formula & space group & system & method & remark & result \\
\hline
gas-phase dissociative ionization e⁻ + AlMe(iPr) → AlMe + iPr⁺ + 2 e⁻ & - & - & PBE0-D3(BJ)//ωB97X-D3(BJ) & not checked against measurements & thermochemical threshold at 0 K 8.85 eV \\
sapphire (Al$_2$O$_3$) & - & V$_\text{O}$-F$_\text{O}$ pair, charge -1, atom: Al with 3 O at 1.96 to 2.12 Å and 1 Al at 2.46 Å, 1.2 Å from the defect & PBEsol ΔSCF on r²SCAN geometries & such values missed their lab check, which had only other elements & Al 2p XPS chemical shift relative to the defect-free host -2.44 eV \\
Mo(C2H4)Cp2Cl adsorbed on Mo(110) & - & - & r²SCAN+rVV10//rev-vdW-DF2 & the same calculation in rev-vdW-DF2 missed its lab check; some starts fell apart, so it may be short-lived & reaction energy to form it from solid molybdenum and gaseous CH$_4$, HCl and H$_2$ 7.98 eV \\
rutile TiO$_2$ & - & V$_\text{Ti}$-V$_\text{O}$ pair, charge -1, spin 1/2, about C1 symmetry, nucleus: O with 3 Ti at 1.93 to 2.00 Å, 2.65 Å from the atom with the most spin & DFT-HSE06 & this charge is never the stable one & net p-electron spin within the atom's projector augmented-wave sphere 0.017 electrons \\
interstitial O in amorphous In-Zn oxide (In:Zn = 2:1) & - & mean over sites, Fermi level at the conduction band minimum, against ½O2 & DD-PBE0 & a learned potential made the glass; not checked against measurements, and a related check on crystals missed & charged-state formation energy (q = 0) 0.76 eV; charged-state formation energy (q = -2) -0.91 eV \\
SiO$_2$ on (001) silicon (model 2) & - & Si atom (bonded to 2 O at 1.62 to 1.64 Å and 2 Si at 2.31 to 2.42 Å; 0.1 Å into the amorphous SiO2 from the interface) in a stack & r²SCAN ΔSCF on HSE06 geometries & atoms' shifts narrowly missed their lab check; one small model of the interface; the frozen core made Si's shifts 12% too large in test molecules; includes this model's interface dipole & ΔBE(Si 2p) vs. the mean in the Si interior 1.87 eV \\
bare (111) face of Pt & - & one impact of a neutral 6.8 eV Xe atom, incident at 30° from the normal, on a line that passes 0.92 Å from Pt at the top and 1.86 Å from Pt at the top, slab at 0 K, depths below the host's highest atom, negative above it & r²SCAN molecular dynamics & one trajectory, not a mean & ΔE$_{pot}$ at 347.8 fs 1.52 eV \\
hydroxylated monoclinic HfO2(-111), with 2.3 terminal OH and 2.3 bridging OH per nm² & - & reaction O-H* + AlMe2Cl → O-AlMeCl* + CH4 (first ligand exchange), 1.31 nm² cell & r²SCAN+rVV10 & - & calculated HOMO–LUMO gap of the thin slab before reaction (including surface states) 4.84 eV; calculated energy gap of the thin slab including surface states at the reaction's saddle point 3.98 eV; calculated thin-slab band gap including surface states after the reaction and removal of any gaseous product 4.83 eV \\
Cu_i in amorphous GeO$_2$ & - & mean over cells' lowest sites & PBEsol on r²SCAN geometries & not checked against measurements; a learned potential made the glass & transition level ε(+2/+1) measured from the VBM 0.69 eV; transition level ε(+1/-1) measured from the VBM 2.78 eV \\
Al-doped, O-deficient anatase TiO$_2$ (4 Al_Ti + 2 V_O in 16 f.u.) & - & lowest arrangement found, stress-free, space group P-1 & r²SCAN+rVV10 & not checked against measurements; a lower form of the anatase cell exists & lattice constant along the shortest axis 3.520 Å; middle value of the three lattice constants 3.806 Å; length of the longest cell axis 9.989 Å; unit-cell volume per formula unit (V/Z) 33.15 Å^3; maximum atomic offset with respect to the ideal structure 1.17 Å \\
Al_Ir in Ir(111) (site depth 4.4 Å) & - & - & RPBE on rescaled rev-vdW-DF2 geometries & the same calculation in rev-vdW-DF2 missed its lab check on pure metals & formation energy of substitutional Al on the Ir site (referenced to the elemental solids) -1.32 eV \\
diamond-cubic Ge & Fd-3m, cubic & B$_\text{Ge}$, with the pure elements as reservoirs & r²SCAN with HSE06 band edges & an unsure finite-size correction; not checked against measurements & formation energy for E$_F$ in the middle of the band gap 0.69 eV; favored charge state for the Fermi level at the gap center -1 e \\
amorphous InGaZnO$_4$ with an amorphous SiO$_2$ overlayer (model #2) & - & mean line of the regular In atoms inside the amorphous InGaZnO4 in a stack & PBEsol ΔSCF on HSE06 geometries & one small model of the interface & In 3d core-electron binding energy shift (ΔCEBE) from gas-phase InCl$_3$ (vacuum-level reference) to the solid (amorphous InGaZnO$_4$ VBM reference) -9.98 eV \\
SiMe3(NEt2) adsorbed on bare TiN(100) & - & coverage 0.86 per nm², intact & r²SCAN+rVV10 & - & shortest bond from adsorbate H to surface Ti 2.37 Å; largest Si-N bond length change, adsorbed minus free molecule 0.027 Å; largest C-N bond length change, adsorbed minus free molecule 0.015 Å \\
W & Im-3m, cubic & C$_\text{i}$, under 1 bar each of CH4 and H2, if no compound forms & RPBE on rescaled r²SCAN geometries & the same calculation in r2SCAN missed its lab check on heats of solution & log₁₀ solubility of C (C/host atomic ratio) at 100 °C -34.1; log₁₀ solubility of C (C/host atomic ratio) at 400 °C -16.5; log₁₀ solubility of C (C/host atomic ratio) at 800 °C -8.0 \\
amorphous In-Ga-O with In:Ga = 1:5 & - & In atom (bonded to 5 O; 2.95 Å from the defect) at an O vacancy holding two H (charge 0; as two H on metals; the missing O was bonded to 3 Ga; nearest metals Ga at 2.0 Å, Ga at 2.0 Å, Ga at 2.5 Å, Ga at 3.2 Å and Ga at 3.6 Å) & DFT-r2SCAN & such values missed their lab check, which had only other elements; a learned potential made the glass & indium-115 quadrupolar coupling C_Q 252 MHz; electric field gradient asymmetry parameter 0.52 \\
Pca2₁ HfO$_2$ with 25% Ce on the cation sites & - & stress-free, one quasi-random Hf24Ce8O64 cell, uniform polarization reversal with oxygen crossing the cation planes, through Pbcm & r²SCAN+rVV10 & - & mean displacement of the anion sublattice relative to the cation sublattice 0.809 Å; effective charge per anion over the polarisation reversal path -2.05 e \\
NH$_2$/NH-terminated β-Si$_3$N$_4$(0001) (6.0/6.0 per nm²) after swapping 6.0 NH$_2$ per nm² for F & - & reaction NH2(surface) + HF(g) → F(surface) + NH3(g), 1.50 nm² cell & rev-vdW-DF2//r²SCAN+rVV10 & not checked against measurements & mean differential reaction energy over the range from zero to this coverage -0.92 eV; avg. reaction energy, initial coverage 4.0 nm⁻², final coverage as stated -0.83 eV \\
cyclo[CH$_2$CH$_2$CH$_2$CH$_2$CH$_2$]* on Si-terminated IrSi(011) (lattice axes b < a < c) & - & - & optB88-vdW//rev-vdW-DF2 & the same calculation in rev-vdW-DF2 missed its lab check on binding energies & adsorption Gibbs free energy ΔG$_{ads}$(T, p) at T = 200 °C and p = 10 Pa, harmonic approximation 0.58 eV; adsorption Gibbs free energy ΔG$_{ads}$(T, p) at T = 300 °C and p = 10 Pa, harmonic approximation 0.81 eV; adsorption Gibbs free energy ΔG$_{ads}$(T, p) at T = 400 °C and p = 10 Pa, harmonic approximation 1.05 eV \\
S substituting for Si at the coincidence interface of C54 TiSi2(001) with bcc Ta(110) & - & one solute atom per 1.18 nm², matched at 6:15 surface cells, rotated by 10.7°, Ta strained by 1.6% and 0.2%, with a the shortest axis and c the longest & DFT-r2SCAN & this method missed its lab check; an idealized interface, with no sites tried inside the Ta; the conductor would break within itself first & free-surface minus interface segregation energy per solute atom (Rice-Wang, negative = embrittling), with the solute on the TiSi$_2$ fracture surface -0.90 eV; change in interfacial work of separation ΔW$_{sep}$ per area, solute on the TiSi$_2$ side after fracture -0.12 J m⁻² \\
low-cristobalite SiO$_2$ (101) facet terminated by single silanols at 4.9/nm² & - & C atom (in a molecule with no bond to the surface; bonded to 3 H and C; one of 4 alike) of intact adsorbed SiH2(NEt2)2, coverage 0.61 per nm² & r²SCAN ΔSCF on r²SCAN+rVV10 geometries & not checked against measurements & core-level C 1s binding-energy shift (relative to C bonded to 3 H and C in gaseous SiH2(NEt2)2) 0.37 eV; initial-state part of the C 1s shift (relative to C bonded to 3 H and C in gaseous SiH2(NEt2)2) 0.86 eV; final-state (screening) part of the C 1s shift (relative to C bonded to 3 H and C in gaseous SiH2(NEt2)2) -0.49 eV \\
isolated neutral Y–Lu diatomic system & - & lowest electronic state found, relative to the separate atoms & scalar-relativistic Hartree-Fock & not checked against measurements & pair potential V(r) at r = 0.35 Å 9371.2 eV; pair potential V(r) at r = 0.4 Å 6415.9 eV; pair potential V(r) at r = 0.45 Å 4524.8 eV; pair potential V(r) at r = 0.5 Å 3230.7 eV; pair potential V(r) at r = 0.6 Å 1681.6 eV; pair potential V(r) at r = 0.7 Å 948.1 eV \\
bare Cu(111) slab & - & tricarbonyl(trimethylenemethane)ruthenium adsorbed on a full inhibitor layer of butylphosphonic acid (bound by BuPO3H2 → PC4H10O3* + ½ H2; 5.4 per nm²), less one molecule per cell,, 1.48 nm² cell & r²SCAN+rVV10 & not checked against measurements; the reference layer relaxed to a lower form & E$_{ads}$ of the molecule (negative = bound) -0.46 eV \\
bare Si(100), with buckled dimers (p(2×2)) & - & C atom (bonded to 3 H and Al, and to Si of the surface) of intact adsorbed AlHMe2, coverage 0.85 per nm² & PBEsol ΔSCF on r²SCAN+rVV10 geometries & not checked against measurements; at best metastable, as a reacted form is lower & core-level C 1s binding-energy shift (relative to C bonded to 3 H and Al in gaseous AlHMe2) 0.45 eV \\